Computed values

Al2Sc (Fd-3m), antisite disorder, long-range order parameter 0.01, where 1 is ordered and 0 random | GGA-PBEsol (remark: the lattice partly rebuilt itself on relaxing; a cell changed shape, which a film might not allow) | density of states at the Fermi level 0.66 states/(eV atom) | E − E_perfect per atom 0.253 eV per atom
MeOH adsorbed on GaN(0001), with H on three in four of the top Ga atoms, coverage 0.95 per nm², intact | RPBE-D3//r2SCAN+rVV10 (remark: not checked against measurements; the slab has an unscreened polarization field) | adsorbate binding energy E_b (more negative = stronger binding) -1.20 eV
complex of ReCl4I with SiH2ClI formed when ReCl5 and SiH2I2 exchange ligands in the gas phase, triplet | ωB97M-V//ωB97X-D3(BJ) (remark: not checked against measurements; strong spin-orbit coupling is left out) | 298 K enthalpy referenced to the isolated reactants -40.3 kJ/mol
rutile TiO2 (P42/mnm), Os on Ti's site, charge +3, spin 1/2, about D2h symmetry, nucleus: Os with 6 O at 1.84 to 1.88 Å, part of the defect and with the most spin | HSE06 (remark: transition-metal guests' couplings missed their lab check; the orbital term is left out, and may be large; the isotropic part lacks core polarization; in a test radical the isotropic part was over 25% off the all-electron value) | ¹⁸⁹Os anisotropic hyperfine parameter b (A_∥ = a + 2b) -80.3 MHz
(101)-oriented alpha-cristobalite SiO2 with 4.9 Q3 Si-OH surface sites per nm², band of the Si-O stretch of O bonded to Mg and Si (the higher in wavenumber of 2 such; one mode per cell) at the reacting site before the step Mg-O-H* + Hf(NMe2)4 → Mg-O-Hf(NMe2)3* + HNMe2 (earlier: MgCp2 binds at O-H and loses Cp as CpH, then H2O replaces the grafted group's Cp with OH, releasing CpH), 1.6 nm² cell | GGA-PBEsol (remark: such values missed their lab check in r2SCAN+rVV10; other bonds also changed, which the equation doesn't show) | ν̃_harm 1086 cm^-1
PtAl2 (platinum dialuminide) (Fm-3m), Si replacing Al (Si_Al), rich limits set by the pure elements or spontaneous vacancies, ignoring other compounds | r²SCAN (remark: not checked against measurements) | Si impurity formation energy in the Pt-rich limit, referenced to bulk Si -0.96 eV | Si impurity formation energy in the Al-rich limit, referenced to bulk Si 0.49 eV
gas-phase oxidative addition Ru(cod)(CO)2 + CH3CH2I → Ru(C2H5)(cod)I(CO)2, cod: 1,5-cyclooctadiene | transition-state theory with Eckart tunneling on PBE0-D3(BJ)//ωB97X-D3(BJ) (remark: the same calculation in ωB97M-V missed its lab check on rates; may be far slower at low pressure; backside and radical paths weren't searched) | log10 k at 100 °C (high-pressure limit, k in cm³ molecule⁻¹ s⁻¹) -24.7 | log10 k at 200 °C (high-pressure limit, k in cm³ molecule⁻¹ s⁻¹) -22.9 | log10 k at 300 °C (high-pressure limit, k in cm³ molecule⁻¹ s⁻¹) -21.7 | log10 k at 400 °C (high-pressure limit, k in cm³ molecule⁻¹ s⁻¹) -20.9
AlN (aluminum nitride), Ca replacing Al paired with Si replacing Al (Ca_Al–Si_Al), charge +1, C1 symmetry, local vibrational mode: the only one, mainly a stretch of N-Si | r²SCAN (remark: may lie within the host's longitudinal optical band) | isotopic shift Δν in the harmonic approximation (³⁰Si relative to ²⁸Si at the Si atom of the defect) -5.3 cm^-1
intact O site in the near-interface region of amorphous Al2O3 on SnO(001), 6.0 Å into the amorphous Al2O3 from interface 1, total charge +1, reaction: O-H → H on another O, sought towards the channel's middle | HSE06+D3(BJ) (remark: one path at one site in one model; the products have a lower arrangement; not checked against measurements) | activation energy for the reverse reaction, E_a,r 0.14 eV | ΔE = E_final − E_initial 0.49 eV
a 2-atom Cu cluster on bare monoclinic WO3(001), lowest form found, unreacted with the surface | rev-vdW-DF2 (remark: the same calculation in r2SCAN+rVV10 missed its lab check) | binding energy per atom relative to isolated adatoms (positive = bound) -0.46 eV | E_(N−1) + E_1 − E_N (adsorbed clusters and isolated adatom) -0.91 eV | formation energy per metal atom (reference: bulk metal) 0.92 eV | energy released per atom on forming the adsorbed cluster from free gas-phase atoms (positive if exothermic) 2.68 eV
HfO2 (Pca21), Co migration by the interstitial mechanism, path: the lowest for long-range travel along one line, charge 0 | GGA-PBEsol (remark: the supercell may bias an open shell's anisotropy; not checked against measurements) | lowest principal value of the migration dipole tensor, P_saddle − ⟨P_ground⟩ with the ground state averaged over its orientations (positive when it dilates the lattice) 0.4 eV | intermediate principal component of the activation elastic dipole, saddle point minus orientation-averaged ground state (positive if it expands the crystal) 4.2 eV | maximum eigenvalue of the elastic dipole difference P_saddle − ⟨P_gs⟩, with ⟨ ⟩ the average over orientations (positive = expansive) 13.4 eV
reaction Rh(acac)(cod)* → Rh(cyclo[CH2CH2CHCHCH2CHCHCH])(acac)* + H* on Rh(111) precovered with 23.5 B per nm², 1.57 nm² cell, acac: acetylacetonate, cod: 1,5-cyclooctadiene | rev-vdW-DF2 (remark: this method missed its lab check on clean surfaces' barriers; the layer has a lower arrangement that the search missed; the surface itself rearranges; the search may have missed a lower arrangement of the layer; it binds differently on the clean surface) | E_TS(covered) − E_TS(clean), both relative to the gas phase 1.11 eV